formula & space group & system & theory & elastic stiffness C′_33 (x′_3 along the plane normal) [GPa] \\
\hline
VSi$_{2}$ & P6$_{2}$22, #180 & (10$\bar{1}$1) cleavage, C40-type, non-planar (corrugated) cut, the halves interpenetrating by 0.03 Å, both faces Si-terminated & DFT (r2SCAN) & 395 \\